At the r2SCAN+rVV10 level, Li2PbF6 (space group P-31m, no. 162) shows a separation ΔE between the top valence band and the next lower band at the hole band edge of 0.24 eV, a minimum energy spacing between the highest and second-highest valence bands near the band edge of 0.00 eV, an absolute CBM offset between spin channels of 0.00 eV and an energy separation between the VBM and the opposite-spin valence band edge of 0.00 eV.
At the r2SCAN+rVV10 level, HgCd2F6 (space group P-3m1) shows a separation ΔE between the top valence band and the next lower band at the hole band edge of 0.00 eV, a smallest splitting between the lowest and next conduction bands near the conduction band minimum of 2.48 eV and a minimum energy spacing between the highest and second-highest valence bands near the band edge of 0.00 eV.